crystal  space group  method  remark  highest zone-center phonon frequency [cm-1]
PtNi4Zn5  C2/m  PET-OMat-S (machine-learned potential)  without LO-TO splitting  238